Simulation summary

Crystal, Space group, Case, Theory, Remark, Result
Ti2Fe, I4/mmm, -, DFT-r2SCAN, -, V/N 14.1 Å³/atom
LiSeAsS, Cm, -, GAM, -, median optical transition energy 1.678 eV
InAlS2, R-3m, -, DFT-PBEsol, -, enthalpy of formation -0.78 eV atom⁻¹
selenium(IV) oxide, Pmc2_1, +1% equibiaxial strain in (010), HSE06+D3, -, theoretical energy gap 5.08 eV
CaZnCdSeO6, R3, keeping the CaZnCdTeO6 lattice, DFT-r2SCAN, "doubtful: a control may not isolate what it is meant to, or may not be quite as described", theoretical energy gap 1.72 eV
NiSnBi, R-3m, -, HSE06+D3(BJ), -, enthalpy of formation -0.17 eV atom⁻¹
WMo2S2Te4, P3m1, -, DFT (LDA), doubtful: it includes the strain energy of another functional's geometry, enthalpy of formation -0.47 eV atom⁻¹
Lu5BiTe4, Immm, -, DFT-r2SCAN, -, DOS near E_F (about ±0.2 eV) 0.468 states/eV per atom
TaZnAl2, I4/mmm, -, DFT-PBEsol, -, C13 67.60 GPa; C33 276.0 GPa; C44 101.7 GPa; Poisson's ratio ν_H in the Hill approximation 0.234; polycrystalline longitudinal elastic wave velocity v_l 5.691 km s⁻¹; polycrystalline shear wave velocity 3.354 km s⁻¹
SrCaMgIn7, P-4m2, -, PET-OMat-S (machine-learned potential), without LO-TO splitting, highest-frequency Γ mode without LO–TO splitting 194 cm⁻¹
Ta2Co, I4/mcm, -0.8% uniaxial strain parallel to [001], PBEsol+DMFT, -, largest long-lived d-shell local moment in the paramagnetic state 0.089 μB; instantaneous d-shell moment (maximum over sites) 1.435 μB; quasiparticle mass enhancement 1.076
PdAgBr6, C2/m, -, rev-vdW-DF2, -, V/N 28.2 Å³/atom